According to PBEsol, Sc2V5Co6Sb7 [I-4m2] has an energy of formation of -0.39 eV/atom.
At the r2SCAN level, Sn1 Zn2 Zr2 [Fdd2] shows an energy of formation of -0.38 eV/atom.